| compound | space group | method | result |
|---|---|---|---|
| Li2Ni9Si3O16 | No. 8 | DFT (r2SCAN) | mass per unit volume 5.43 g/cm^3; energy above the convex hull of competing phases 30 meV per atom; E_coh per atom 5.31 eV per atom |
| BaAg3 intermetallic | No. 51 | r2SCAN+rVV10 | mass per unit volume 7.53 g/cm^3; energy above the convex hull of competing phases 44 meV per atom; E_coh per atom 3.08 eV per atom; N(E_F) 0.44 per eV per atom |
| Rb2MgHgCdTe4 | No. 23 | r2SCAN+rVV10 | mass per unit volume 5.25 g/cm^3; energy above the convex hull of competing phases 11 meV per atom; E_coh per atom 2.59 eV per atom |
| barium europium fluoride BaEuF4 | No. 166 | DFT (r2SCAN) | mass per unit volume 5.61 g/cm^3; energy above the convex hull of competing phases 15 meV per atom; E_coh per atom 5.41 eV per atom |